Calculated properties

Within DFT (PBEsol), Ag (space group Fm-3m) is found to have an average v<sub>F</sub> of 14.14 10⁵ m/s, a Hill-averaged shear modulus G<sub>H</sub> of 35.65 GPa, a VRH-averaged elastic modulus E of 97.26 GPa, an elastic stiffness constant C<sub>11</sub> of 144.6 GPa, an elastic stiffness constant C<sub>12</sub> of 106.7 GPa and an elastic stiffness constant C<sub>44</sub> of 54.34 GPa. In experiments on it, the shear modulus is 28 GPa (single crystal), the Young's modulus is 78 GPa (approximate), the C11 is 120 GPa (fcc, single crystal, 298 K), the C12 is 90 GPa (fcc, single crystal) and the C44 is 46 GPa (fcc, single crystal).

Within DFT (PBE), CuNi (space group Pm-3m) is found to have an average v<sub>F</sub> of 2.211 10⁵ m/s and a highest spin magnetic moment among all atomic sites of 0.207 μ_B.

ZrN (space group P63/mmc) was studied in vdW-DF-cx (remark: doubtful), where its average v<sub>F</sub> equals 4.701 10⁵ m/s.

hexagonal close-packed Mg (under an applied pressure of 1.5 GPa) was studied in revTPSS, where its average v<sub>F</sub> equals 9.820 10⁵ m/s.

CrFeSeTe (space group P3m1) was studied in DFT-LDA, where its average v<sub>F</sub> equals 2.871 10⁵ m/s and its highest spin magnetic moment among all atomic sites equals 2.922 μ_B.

Within DFT (PBEsol), AuTi<sub>2</sub> (space group I4/mmm) (under an applied pressure of 1.5 GPa) is found to have an average v<sub>F</sub> of 3.831 10⁵ m/s.

TiZrN<sub>2</sub> (space group P-6m2) (initial symmetry P3m1) was studied in r2SCAN meta-GGA (remark: doubtful), where its average v<sub>F</sub> equals 4.174 10⁵ m/s.

Pt<sub>2</sub>AgNi (space group R-3m) (lattice fixed to that of NiAgCu<sub>2</sub>) was studied in DFT (PBEsol), where its average v<sub>F</sub> equals 3.639 10⁵ m/s, its spin polarization around the Fermi energy equals -54.65 %, its highest spin magnetic moment among all atomic sites equals 0.673 μ_B, its ħω_p (directional average) equals 6.587 eV, its ab-plane unscreened plasma frequency equals 7.405 eV and its ħω_p,c equals 4.525 eV.

Within r2SCAN meta-GGA, AuTlAsCl (space group P3m1) (remark: doubtful) is found to have an average v<sub>F</sub> of 3.188 10⁵ m/s.

ScLa<sub>3</sub> (space group Imm2) (-1.2% [010] uniaxial strain) was studied in r2SCAN meta-GGA, where its average v<sub>F</sub> equals 1.991 10⁵ m/s, its E(ε) − E(0) equals 0.788 meV per atom and its σ<sub>uniaxial</sub> (tensile > 0) equals -0.524 GPa.

PbCdTe2 (space group P4/mmm) was studied in DFT (PBEsol), where its average v<sub>F</sub> equals 5.370 10⁵ m/s.

Within optB88-vdW, TaN (space group P63mc) (remark: doubtful) is found to have an average v<sub>F</sub> of 2.924 10⁵ m/s.

CuCaOS (space group Pmmm) was studied in LAK, where its average v<sub>F</sub> equals 6.926 10⁵ m/s.

MnCoAlSi (space group F-43m) (+1.5% uniaxial strain along [111]) was studied in optB88-vdW, where its average v<sub>F</sub> equals 3.250 10⁵ m/s, its E(ε) − E(0) equals 2.046 meV per atom and its σ<sub>uniaxial</sub> (tensile > 0) equals 3.848 GPa.

Within optB88-vdW, Ge<sub>2</sub>Si (space group I4/mmm) is found to have an average v<sub>F</sub> of 10.07 10⁵ m/s.

Within LDA+U, In<sub>3</sub>La (space group Pm-3m) (remark: doubtful) is found to have an average v<sub>F</sub> of 5.803 10⁵ m/s.

Within WC, MoTiN<sub>2</sub> (space group P-3m1) is found to have an average v<sub>F</sub> of 3.754 10⁵ m/s.

Within WC, LuTl3 (space group Pm-3m) is found to have an average v<sub>F</sub> of 7.561 10⁵ m/s.

MoHfN<sub>2</sub> (space group P-3m1) (+2.25% uniaxial deformation along [1-100], cell otherwise fixed) was studied in optB88-vdW (remark: doubtful), where its average v<sub>F</sub> equals 3.266 10⁵ m/s.

IrLi (space group P-6m2) was studied in revTPSS (remark: doubtful), where its average v<sub>F</sub> equals 4.853 10⁵ m/s.

Within DFT (PBEsol), ZrNbSi2 (space group Pmmm) is found to have an average v<sub>F</sub> of 5.162 10⁵ m/s.

Within PBEsol+SOC, ZrHgNSb (space group P3m1) is found to have an average v<sub>F</sub> of 2.604 10⁵ m/s.

Within LDA (VWN), Hg<sub>3</sub>Na (space group Pm-3m) (lattice fixed to that of NaPb<sub>3</sub>) (remark: doubtful) is found to have an average v<sub>F</sub> of 8.228 10⁵ m/s.

AuAlAsCl (space group P3m1) was studied in PBE+rVV10L (remark: doubtful), where its average v<sub>F</sub> equals 4.262 10⁵ m/s.